Calculated properties

compound, space group, case, method, remark, result
NaCl-type LaS, -, -, DFT-LDA, -, density of states within about 0.2 eV of the Fermi level 0.556 states/eV per atom; mean Fermi velocity 7.100 10⁵ m/s
ReMoSe₄ (rhenium molybdenum selenide), -, two-dimensional (2D) nanosheet, WC, -, density of states within about 0.2 eV of the Fermi level 0.423 states/eV per atom
Sr2HfRuO6, I4/m, +1.12% shear strain between [110] and [001], DFT (PBE), "doubtful: the cells may differ in a second way, such as a distortion that only some of them made, so their differences needn't come from the stated change", density of states within about 0.2 eV of the Fermi level 0.283 states/eV per atom; spin polarisation near the Fermi level -98.94 %; energy relative to the unstrained cell -0.194 meV/atom; shear stress 0.390 GPa
Nb2CN, P4/nmm, -2.4% uniaxial strain along [001], DFT (PBE), -, "density of states within about 0.2 eV of the Fermi level 0.424 states/eV per atom; uniaxial stress, positive in tension -16.15 GPa"
SnPbSi (tin lead silicide), Cm, on the lattice of SnGeSi, DFT (r2SCAN), doubtful, density of states within about 0.2 eV of the Fermi level 0.029 states/eV per atom
Au₂Ca₃HgSr₃Zn, Amm2, -2.4% biaxial strain in the (001) plane, DFT (PBEsol), doubtful, density of states within about 0.2 eV of the Fermi level 0.590 states/eV per atom
CaCoNiAs₂ (calcium cobalt nickel arsenide), I-4m2, -, RPBE, -, density of states within about 0.2 eV of the Fermi level 0.727 states/eV per atom; spin polarisation near the Fermi level -35.57 %; largest spin moment on one atom 0.721 μB
AlGeHPb, P3m1, +3% uniaxial strain along [0001], DFT (PBEsol), -, "density of states within about 0.2 eV of the Fermi level 0.125 states/eV per atom; energy relative to the unstrained cell 2.019 meV/atom; uniaxial stress, positive in tension 1.061 GPa"
CMoNZr, P4/mmm, -, DFT (r2SCAN), -, density of states within about 0.2 eV of the Fermi level 0.449 states/eV per atom; mean Fermi velocity 5.993 10⁵ m/s; shear modulus (Hill average) 170.5 GPa; Young's modulus (Hill average) 427.3 GPa; elastic constant C11 580.7 GPa; elastic constant C12 253.6 GPa
La-Ni-In compound LaNiIn₂, Cmmm, +0.75% shear strain between [001] and [100], DFT-LDA, -, density of states within about 0.2 eV of the Fermi level 0.707 states/eV per atom
MoS₂Se₂Ta, -, two-dimensional (2D) nanosheet, DFT (r2SCAN), -, density of states within about 0.2 eV of the Fermi level 0.420 states/eV per atom
CoSe (cobalt selenide), P6₃/mmc, "+1.5% uniaxial strain along [0001], other dimensions held", DFT (PBEsol), -, "density of states within about 0.2 eV of the Fermi level 0.954 states/eV per atom; energy relative to the unstrained cell 2.355 meV/atom; uniaxial stress, positive in tension 3.684 GPa"
B2 BePd, Pm-3m, -, DFT (PBE), -, "density of states within about 0.2 eV of the Fermi level 0.415 states/eV per atom; Drude plasma energy (mean over directions) 7.057 eV; resistivity times mean free path, ρλ (mean over directions) 7.797 10⁻¹⁶ Ω m²"
Pd-Ag-Sn compound PdAg₂Sn, Fm-3m, -, DFT (PBEsol), -, density of states within about 0.2 eV of the Fermi level 0.348 states/eV per atom; mean Fermi velocity 9.351 10⁵ m/s
Zn₂PbSb (zinc lead antimonide), Pm, -, WC, -, density of states within about 0.2 eV of the Fermi level 0.404 states/eV per atom; mean Fermi velocity 9.362 10⁵ m/s
eta-AuSn₄, Ccce, -2.25% biaxial strain in the (001) plane, DFT (PBEsol), -, "density of states within about 0.2 eV of the Fermi level 0.443 states/eV per atom; mean in-plane stress, positive in tension -2.645 GPa"
FeO₆RuSb₂, C2/m, -, DFT (PBEsol), -, density of states within about 0.2 eV of the Fermi level 0.686 states/eV per atom; spin polarisation near the Fermi level -27.11 %; largest spin moment on one atom 3.198 μB
Al-Cu compound AlCu, P6₃/mmc, on the lattice of SnCu, DFT (r2SCAN), -, density of states within about 0.2 eV of the Fermi level 0.504 states/eV per atom; mean Fermi velocity 9.154 10⁵ m/s
TiSe (titanium selenide), P6₃/mmc, -, DFT (PBE), -, density of states within about 0.2 eV of the Fermi level 0.634 states/eV per atom
Au-Ag-Pd compound AuAg₂Pd₃, Amm2, -, DFT-LDA, -, density of states within about 0.2 eV of the Fermi level 0.482 states/eV per atom
WIrO₆ (tungsten iridium oxide), P4/mmm, +2.4% uniaxial strain along [001], DFT (PBEsol), -, "density of states within about 0.2 eV of the Fermi level 0.411 states/eV per atom; energy relative to the unstrained cell 12.89 meV/atom; uniaxial stress, positive in tension 12.53 GPa"
Li₄In₂GaAs (lithium indium gallium arsenide), R-3m, +1.6% uniaxial strain along [11-20], AM05, -, density of states within about 0.2 eV of the Fermi level 0.286 states/eV per atom
BC₂Nb, R3m, on the lattice of BVC2, revPBE, -, density of states within about 0.2 eV of the Fermi level 0.100 states/eV per atom
TaWO4, Cmmm, -, revTPSS, doubtful, density of states within about 0.2 eV of the Fermi level 0.421 states/eV per atom
Mo2Ni, P-3m1, -, DFT (PBEsol), -, "density of states within about 0.2 eV of the Fermi level 1.100 states/eV per atom; mean Fermi velocity 3.665 10⁵ m/s; Drude plasma energy (mean over directions) 6.668 eV; Drude plasma energy (in the basal plane) 7.630 eV; Drude plasma energy (along c) 4.115 eV; resistivity times mean free path, ρλ (mean over directions) 6.016 10⁻¹⁶ Ω m²"
Ru-Pt-Ni compound Ru₂PtNi, P4/mmm, -1.2% uniaxial strain along [100], DFT (PBEsol), -, "density of states within about 0.2 eV of the Fermi level 1.680 states/eV per atom; mean Fermi velocity 2.986 10⁵ m/s; energy relative to the unstrained cell 1.963 meV/atom; uniaxial stress, positive in tension -3.615 GPa"
TaNb3P4, Pmm2, -1.2% biaxial strain in the (010) plane, DFT (PBEsol), "doubtful: the k-mesh, or the interpolation on it, may be too coarse", density of states within about 0.2 eV of the Fermi level 0.115 states/eV per atom
Ni-Co-In compound NiCoIn, P6₃/mmc, on the lattice of NiAuIn, DFT (PBEsol), -, density of states within about 0.2 eV of the Fermi level 1.601 states/eV per atom; spin polarisation near the Fermi level -65.06 %; largest spin moment on one atom 1.419 μB
B1 CTa, -, -, LAK, -, density of states within about 0.2 eV of the Fermi level 0.296 states/eV per atom; mean Fermi velocity 10.41 10⁵ m/s
ZrWMo₂N₄ (zirconium tungsten molybdenum nitride), P2/m, -, DFT-LDA, -, density of states within about 0.2 eV of the Fermi level 0.455 states/eV per atom
Co-Pd-Cu compound Co₃PdCu₂, P3m1, -, DFT (PBE), -, density of states within about 0.2 eV of the Fermi level 0.839 states/eV per atom; spin polarisation near the Fermi level -59.22 %; largest spin moment on one atom 1.785 μB
Ru-Ir-Co compound RuIr₂Co, C2/m, -1.6% biaxial strain in the (001) plane, DFT (PBE), -, "density of states within about 0.2 eV of the Fermi level 1.157 states/eV per atom; mean Fermi velocity 4.175 10⁵ m/s; spin polarisation near the Fermi level -5.40 %; largest spin moment on one atom 1.163 μB; energy relative to the unstrained cell 13.47 meV/atom; mean in-plane stress, positive in tension -10.09 GPa"